Simulation summary

At the DFT (r2SCAN) level, CaCu5-type Co5Y shows a formation energy from the elements of -0.1 eV/atom.
At the r²SCAN+U+rVV10 level, CoMoCl5 (Cmme) shows a net magnetic moment μ of 0.0 Bohr magnetons per atom.
According to r²SCAN+rVV10, RbAuS (C2/c) has a net magnetic moment μ of 0.0 Bohr magnetons per atom.
At the DFT (PBE) level, Co3FeSc2 (R-3m) shows a calculated energy gap of 0.0 eV.
According to DFT (PBE), AuPS4 (P4_2/mcm) has a density of 2.35 g/cc, a formation energy ΔEcp relative to the most competing phases of -53 meV/atom and a cohesive energy (E_coh) of 3.32 eV/atom.
At the r²SCAN+D4 level, BiLi5I4 (C2/m) shows a mean atomic volume of 27 Å³ per atom.
At the DFT (r2SCAN) level, CaMg2Pt (Cmcm) shows an elastic shear modulus of 24 GPa and a Young's modulus of elasticity of 61 GPa.
According to DFT (r2SCAN), MoMgB4 (P6/mmm) has a net magnetic moment μ of 0.0 Bohr magnetons per atom.
At the DFT (r2SCAN) level, InCo2Sc6 (Immm) shows a density of 4.56 g/cc, a formation energy ΔEcp relative to the most competing phases of 18 meV/atom, a cohesive energy (E_coh) of 4.28 eV/atom and a DOS(EF) of 0.75 per eV per atom.
According to r²SCAN+rVV10, CuMnSe2 (Pna21) has a net magnetic moment μ of 1.0 Bohr magnetons per atom.
At the r²SCAN+U level, Ni2BaTeO8 (C2/m) (treated as non-magnetic) shows a density of 5.05 g/cc and a DOS(EF) of 0.171 per eV per atom.
According to DFT (r2SCAN), TlMgSc(11-20) surface (P6_3/mmc) has a surface energy σ of 1.0 J m⁻².
According to hybrid DFT (HSE06), InBeCuS3 (Cc) has a calculated minimum direct band gap of 2.03 eV.
According to r²SCAN+D4, disulfur dinitride (P2_1/c) has a calculated minimum direct band gap of 3.29 eV.
At the G0W0 from r²SCAN level, Y(BH4)Br2 (I222) shows a calculated direct–fundamental quasiparticle gap difference (G₀W₀, electron–hole interaction neglected) of 0.22 eV.
According to DFT (PBE), L12 PtFe3 has a formation energy from the elements of -0.1 eV/atom.